Calculated properties

## Hf<sub>0.5</sub>Zr<sub>0.5</sub>O<sub>2</sub> in space group Pca2₁ (No. 29), (101) film, -2% epitaxial strain, one Hf<sub>16</sub>Zr<sub>16</sub>O<sub>64</sub> SQS supercell
DFT (LDA) results
remark: not checked against measurements
a-axis lattice constant: 5.198 Å
b: 4.897 Å
unit-cell dimension along the c axis: 5.005 Å

## Co-for-Al substitution at the (211) twin boundary in θ-CuAl<sub>2</sub>, lowest-energy site, one solute atom per 0.74 nm²
DFT (r2SCAN) results
shortest Co-Al distance from the solute: 2.41 Å
shortest Co-Cu distance from the solute: 2.66 Å
q<sub>Bader</sub> of the Co solute: -1.67 e
Hirshfeld magnetic moment of the cobalt solute: 0.89 μ_B
Voronoi polyhedral volume of the Co solute atom: 14.4 Å3

## H at the coincidence interface of Cu(111) with bcc Ta(110), solute coverage 1 atom per 0.78 nm², 14:10 coincidence cell, 10.2° rotation, Ta strained 3.1% and -2.7%
DFT (PBEsol) results
remark: not checked against measurements; an idealized interface, with no sites tried inside the Ta
min E<sub>seg</sub> vs. interstitial solute in bulk Cu (E<sub>seg</sub> < 0: segregation favored): -0.69 eV

## gas-phase reaction PtCp2 → PtCp + Cp
PBE0-D3(BJ) results
remark: not checked against measurements
bond dissociation energy at 298 K (as an enthalpy): 325.2 kJ/mol
entropy change of the reaction at 298 K and 1 bar: 213 J/(mol K)

## AlCl3 on the fully Si–H terminated 4H-SiC(0001) surface, intact molecule, surface coverage 1.02 nm^-2
HSE06-D3//r2SCAN+rVV10 results
remark: not checked against measurements
E<sub>ad</sub> referenced to 0.5 Al<sub>2</sub>Cl<sub>6</sub>: 0.04 eV

## loss of one H atom from adsorbed CHNH to the Al/Rh-terminated RhAl(110) surface, leaving HCN* and H*
rev-vdW-DF2 results
remark: this method missed its lab check; further bonds break past the saddle
activation barrier relative to the adsorbed reactant: 1.53 eV

## a (111) superlattice of rock-salt SrO and BaO, 2 and 1 cation planes in turn, stress-free, space group P-3m1, pseudocubic axes a ≤ b ≤ c
DFT (LDA) results
remark: the same calculation in r2SCAN+rVV10 missed its lab check
soft-mode wavenumber along a: 176 cm⁻¹
soft-mode wavenumber along b: 176 cm⁻¹
soft TO mode frequency for E ∥ c: 176 cm⁻¹
fraction of the a-axis ionic permittivity due to the soft mode: 0.58
soft-mode fraction of the ionic dielectric constant along b: 0.58
soft-mode dielectric strength normalised to the sum over all polar phonons (E ∥ c): 0.58

## isolated Li⁰–Hf⁰ atom pair, ΔE = E<sub>pair</sub> − ΣE_atom, lowest electronic state identified
scalar-relativistic ωB97M-V results
remark: not checked against measurements; lacks spin-orbit coupling, which matters here
E<sub>int</sub> at R = 1.3 Å: 9.050 eV
E<sub>int</sub> at R = 1.4 Å: 6.208 eV
E<sub>int</sub> at R = 1.5 Å: 4.379 eV
E<sub>int</sub> at R = 1.6 Å: 3.169 eV
E<sub>int</sub> at R = 1.8 Å: 1.748 eV
E<sub>int</sub> at R = 2 Å: 0.707 eV

## ZnS (F-43m), intrinsic-type stacking fault on the (111) plane, biaxially compressed by 2% in the plane, recurring with a period of 44 Å
HSE06 on r2SCAN geometries results
remark: not checked against measurements; a shift away from the gap comes only from the repetition
calculated BGN: -0.003 eV
ΔE<sub>v</sub> relative to the perfect crystal: 0.004 eV
conduction band offset relative to the perfect crystal (positive upward): 0.008 eV

## thermal ALD of NbSi<sub>2</sub> on Si-terminated NbSi<sub>2</sub>(10-12) using Nb(CH<sub>3</sub>O)<sub>5</sub> and then SiH<sub>3</sub>CH<sub>3</sub>, doses: 10 Pa for 2 s then 100 Pa for 10 s, with 5 s purges
a mean-field microkinetic model on r2SCAN+rVV10//rev-vdW-DF2 (worse than guessing on published processes) results
remark: this model missed its lab check; growth from the precursor alone may be false; the model has no sink for the precursor's carbon, so any that stays limits growth; saturation is unsure, as dense layers rebuild the surface; no growth of NbSi2, with solid C favoured; that may be false, as this functional puts deposition too far uphill; not yet steady
net Nb GPC at 300 °C: 0.0099 atoms/nm²
net Si GPC at 300 °C: 0.029 atoms/nm²

## an SnS-type monolayer of GeSe, at +4% strain along the zigzag axis with the other axis held, in a form with the polar displacement turned along the zigzag axis, on the polar form's lattice
DFT (LDA) results
remark: not checked against measurements
total-energy difference E − E(polar): -11.86 meV per 4-atom cell

## α-quartz SiO<sub>2</sub>, P-for-O substitution (PO), lowest-energy structure taken separately for each charge
DFT (r2SCAN) results
remark: the supercell may bias an open shell's anisotropy; not checked against measurements
formation energy sensitivity to equibiaxial tensile strain in the (001) plane for the defect with charge 0, ∂E<sub>form</sub>/∂ε: -110 meV/%
strain sensitivity of the defect formation energy under [100] uniaxial tensile stress, signed minimum over orientations (q = 0): -84 meV/%
highest slope of formation energy vs. tensile strain among defect orientations, uniaxial stress along [100], charge 0: -26 meV/%